Simulation summary

When HgZnAsO4 (P-1) is calculated with HSE06, the calculated band gap is 3.43 eV.